Q: What does DD-PBE0 on HSE06 geometries give for the complex formed by a fluorine-for-oxygen substitution and an yttrium-for-zirconium substitution in monoclinic ZrO2 (charge -1, spin 1/2, on the O site with 3 Zr at a mean 2.09 Å, about C1 symmetry, nucleus: Zr with 7 O at 2.05 to 2.29 Å, 5.71 Å from the atom with the most spin) (remark: hardly checked against measurements for such a metal; much of the isotropic part may be the PAW potential's error; the isotropic part is numerically unsure by about 3 MHz; the orbital term is left out, and may be large; the isotropic part lacks core polarization)?
A: The isotropic component of the ⁹¹Zr hyperfine tensor is -7.29 MHz.

Task: estimate the r2SCAN on HSE06 geometries result for the complex formed by a lanthanum-for-hafnium substitution and a silicon-for-hafnium substitution in ordered Hf0.5Zr0.5O2 in Pc, No. 7 (polar orthorhombic phase, Hf and Zr in alternate (001) planes, charge 0, spin 1/2, about C1 symmetry, nucleus: Zr with 7 O at 2.05 to 2.26 Å, 2.26 Å from the atom with the most spin) (remark: a lower, rearranged state exists; the isotropic part is numerically unsure by about 3 MHz; the isotropic part lacks core polarization; in a test radical the isotropic part was over 25% off the all-electron value).
Answer: isotropic component of the ⁹¹Zr hyperfine tensor 9.30 MHz